First-principles data

compound; space group; case; method; surface energy γ [J/m2]
In₅RuGd; P4/mmm, No. 123; (113) facet; r²SCAN+rVV10; 1.26